First-principles data

## La2Pt2Zn3 [C2/m]
r²SCAN results
states at the Fermi level per eV per atom of its element (La 5d): 0.79
states at the Fermi level per eV per atom of its element (La 4f): 0.089
states at the Fermi level per eV per atom of its element (Pt 5d): 0.15
states at the Fermi level per eV per atom of its element (Zn 3d): 0.008

## La₂AuSb [Cmcm, no. 63]
r2SCAN+rVV10 results
states at the Fermi level per eV per atom of its element (La 5d): 0.85
states at the Fermi level per eV per atom of its element (La 4f): 0.078
states at the Fermi level per eV per atom of its element (Au 5d): 0.047
states at the Fermi level per eV per atom of its element (Sb 5s): 0.007
states at the Fermi level per eV per atom of its element (Sb 5p): 0.10

## NaLiAg₂Cl₆ [C2/c, no. 15]
r2SCAN+rVV10 results
states at the Fermi level per eV per atom of its element (Ag 4d): 0.22
states at the Fermi level per eV per atom of its element (Cl 3p): 0.15

## Ni₅Pd₇ [C2/m, no. 12]
r²SCAN results
states at the Fermi level per eV per atom of its element (Ni 3d): 0.96
states at the Fermi level per eV per atom of its element (Pd 4d): 0.49

## Yb₂O₂Se [P3̄m1, no. 164]
r²SCAN results
states at the Fermi level per eV per atom of its element (Yb 5d): 0.058
states at the Fermi level per eV per atom of its element (Yb 4f): 1.90
states at the Fermi level per eV per atom of its element (O 2p): 0.097
states at the Fermi level per eV per atom of its element (Se 4p): 0.53

## ZrMnSi₂ [Immm, no. 71]
r²SCAN results
states at the Fermi level per eV per atom of its element (Zr 4d): 0.41
states at the Fermi level per eV per atom of its element (Mn 3d): 0.68
states at the Fermi level per eV per atom of its element (Si 3p): 0.11

## Ni₄PdCu [C2/m, no. 12]
r²SCAN results
states at the Fermi level per eV per atom of its element (Ni 3d): 1.46
states at the Fermi level per eV per atom of its element (Pd 4d): 0.43
states at the Fermi level per eV per atom of its element (Cu 3d): 0.29

## AgCu₂SbTe₄ [I4̄2m, no. 121]
r2SCAN+rVV10 results
states at the Fermi level per eV per atom of its element (Ag 4d): 0.036
states at the Fermi level per eV per atom of its element (Cu 3d): 0.082
states at the Fermi level per eV per atom of its element (Sb 5s): 0.055
states at the Fermi level per eV per atom of its element (Sb 5p): 0.021
states at the Fermi level per eV per atom of its element (Te 5s): 0.004
states at the Fermi level per eV per atom of its element (Te 5p): 0.16

## LaPtAs [P6₃/mmc, no. 194]
r²SCAN results
states at the Fermi level per eV per atom of its element (La 5d): 0.34
states at the Fermi level per eV per atom of its element (La 4f): 0.033
states at the Fermi level per eV per atom of its element (Pt 5d): 0.050
states at the Fermi level per eV per atom of its element (As 4s): 0.004
states at the Fermi level per eV per atom of its element (As 4p): 0.085

## Y₂Au₅Zn₅ [Pmmm, no. 47]
r²SCAN results
states at the Fermi level per eV per atom of its element (Y 4d): 1.09
states at the Fermi level per eV per atom of its element (Au 5d): 0.077
states at the Fermi level per eV per atom of its element (Zn 3d): 0.008

## Mg₂NiAuN [P4/mmm, no. 123]
r²SCAN results
states at the Fermi level per eV per atom of its element (Ni 3d): 0.37
states at the Fermi level per eV per atom of its element (Au 5d): 0.014
states at the Fermi level per eV per atom of its element (N 2p): 0.16

## Ba₂MnPd₃Sb₄ [P4̄m2, no. 115]
r2SCAN+rVV10 results
states at the Fermi level per eV per atom of its element (Ba 5d): 0.26
states at the Fermi level per eV per atom of its element (Mn 3d): 0.30
states at the Fermi level per eV per atom of its element (Pd 4d): 0.30
states at the Fermi level per eV per atom of its element (Sb 5s): 0.034
states at the Fermi level per eV per atom of its element (Sb 5p): 0.43

## LaSn₂Se₄ [Cmcm, no. 63]
r2SCAN+rVV10 results
states at the Fermi level per eV per atom of its element (La 5d): 0.25
states at the Fermi level per eV per atom of its element (La 4f): 0.10
states at the Fermi level per eV per atom of its element (Sn 5s): 0.45
states at the Fermi level per eV per atom of its element (Sn 5p): 0.11
states at the Fermi level per eV per atom of its element (Se 4p): 0.40

## SrMg₆Cu₂ [P4/mmm, no. 123]
r²SCAN results
states at the Fermi level per eV per atom of its element (Sr 4d): 0.79
states at the Fermi level per eV per atom of its element (Cu 3d): 0.077

## La₆Pt₂AuN [P2₁/c, no. 14]
r²SCAN results
states at the Fermi level per eV per atom of its element (La 5d): 0.97
states at the Fermi level per eV per atom of its element (La 4f): 0.095
states at the Fermi level per eV per atom of its element (Pt 5d): 0.14
states at the Fermi level per eV per atom of its element (Au 5d): 0.062
states at the Fermi level per eV per atom of its element (N 2p): 0.10

## Ac₃NiGa₂O₉ [P3̄m1, no. 164]
r2SCAN+U results
states at the Fermi level per eV per atom of its element (Ni 3d): 0.31
states at the Fermi level per eV per atom of its element (Ga 4s): 0.003
states at the Fermi level per eV per atom of its element (Ga 4p): 0.010
states at the Fermi level per eV per atom of its element (Ac 6d): 0.001
states at the Fermi level per eV per atom of its element (Ac 5f): 0.002
states at the Fermi level per eV per atom of its element (O 2p): 0.087

## Mg2Ni3Al [P63/mmc]
r²SCAN results
states at the Fermi level per eV per atom of its element (Ni 3d): 0.47
states at the Fermi level per eV per atom of its element (Al 3p): 0.34

## Pt3B2 [R-3c]
r²SCAN results
states at the Fermi level per eV per atom of its element (Pt 5d): 0.097
states at the Fermi level per eV per atom of its element (B 2p): 0.092

## Na₄Mn₃PaSe₈ [R3̄m, no. 166]
r²SCAN results
states at the Fermi level per eV per atom of its element (Mn 3d): 0.24
states at the Fermi level per eV per atom of its element (Pa 6d): 0.083
states at the Fermi level per eV per atom of its element (Pa 5f): 0.14
states at the Fermi level per eV per atom of its element (Se 4p): 0.27

## ordered AuGa₁.₅Al₀.₅ [P4̄m2, no. 115]
r²SCAN results
states at the Fermi level per eV per atom of its element (Au 5d): 0.066
states at the Fermi level per eV per atom of its element (Ga 4s): 0.091
states at the Fermi level per eV per atom of its element (Ga 4p): 0.31
states at the Fermi level per eV per atom of its element (Al 3p): 0.26

## CaCuSi [Imm2, no. 44]
r²SCAN results
states at the Fermi level per eV per atom of its element (Ca 3d): 0.26
states at the Fermi level per eV per atom of its element (Cu 3d): 0.12
states at the Fermi level per eV per atom of its element (Si 3p): 0.49

## ordered Ti₃In₀.₅Ga₀.₅ [P6̄m2, no. 187]
r²SCAN results
states at the Fermi level per eV per atom of its element (Ti 3d): 0.53
states at the Fermi level per eV per atom of its element (In 5s): 0.005
states at the Fermi level per eV per atom of its element (In 5p): 0.11
states at the Fermi level per eV per atom of its element (Ga 4s): 0.006
states at the Fermi level per eV per atom of its element (Ga 4p): 0.10

## CePuMg2Hg4 [R-3m]
r²SCAN results
states at the Fermi level per eV per atom of its element (Ce 5d): 0.60
states at the Fermi level per eV per atom of its element (Ce 4f): 0.42
states at the Fermi level per eV per atom of its element (Pu 6d): 0.48
states at the Fermi level per eV per atom of its element (Pu 5f): 2.49
states at the Fermi level per eV per atom of its element (Hg 5d): 0.017

## Ba₂Au₄GeSb₃ [P4̄m2, no. 115]
r2SCAN+rVV10 results
states at the Fermi level per eV per atom of its element (Ba 5d): 0.24
states at the Fermi level per eV per atom of its element (Au 5d): 0.11
states at the Fermi level per eV per atom of its element (Ge 4s): 0.028
states at the Fermi level per eV per atom of its element (Ge 4p): 0.51
states at the Fermi level per eV per atom of its element (Sb 5s): 0.034
states at the Fermi level per eV per atom of its element (Sb 5p): 0.39

## Tl3RuBr2F6 [C2/m]
r²SCAN results
states at the Fermi level per eV per atom of its element (Tl 6s): 0.035
states at the Fermi level per eV per atom of its element (Tl 6p): 0.012
states at the Fermi level per eV per atom of its element (Ru 4d): 1.40
states at the Fermi level per eV per atom of its element (Br 4p): 0.11
states at the Fermi level per eV per atom of its element (F 2p): 0.10

## Hf3Zr2In3 [Pmmm]
r²SCAN results
states at the Fermi level per eV per atom of its element (Hf 5d): 0.94
states at the Fermi level per eV per atom of its element (Zr 4d): 0.99
states at the Fermi level per eV per atom of its element (In 5s): 0.028
states at the Fermi level per eV per atom of its element (In 5p): 0.36

## HfNb3Mo2 [P4/mmm]
r²SCAN results
states at the Fermi level per eV per atom of its element (Hf 5d): 1.03
states at the Fermi level per eV per atom of its element (Nb 4d): 0.92
states at the Fermi level per eV per atom of its element (Mo 4d): 0.84

## Hf₃P₂ [Pnma, no. 62]
r²SCAN results
states at the Fermi level per eV per atom of its element (Hf 5d): 0.59
states at the Fermi level per eV per atom of its element (P 3p): 0.072

## Ti₂IrPdGa₂ [P6̄m2, no. 187]
r²SCAN results
states at the Fermi level per eV per atom of its element (Ti 3d): 1.13
states at the Fermi level per eV per atom of its element (Ir 5d): 0.54
states at the Fermi level per eV per atom of its element (Pd 4d): 0.24
states at the Fermi level per eV per atom of its element (Ga 4s): 0.064
states at the Fermi level per eV per atom of its element (Ga 4p): 0.31

## ordered Sc₃.₅In₁.₅N [Cmmm, no. 65]
r²SCAN results
states at the Fermi level per eV per atom of its element (Sc 3d): 0.71
states at the Fermi level per eV per atom of its element (In 5s): 0.013
states at the Fermi level per eV per atom of its element (In 5p): 0.13
states at the Fermi level per eV per atom of its element (N 2p): 0.021

## La3Ru2Cu4 [C2/m]
r²SCAN results
states at the Fermi level per eV per atom of its element (La 5d): 0.51
states at the Fermi level per eV per atom of its element (La 4f): 0.052
states at the Fermi level per eV per atom of its element (Ru 4d): 0.81
states at the Fermi level per eV per atom of its element (Cu 3d): 0.17

## Ni3SiP [Pmc21]
r²SCAN results
states at the Fermi level per eV per atom of its element (Ni 3d): 0.37
states at the Fermi level per eV per atom of its element (Si 3p): 0.22
states at the Fermi level per eV per atom of its element (P 3p): 0.35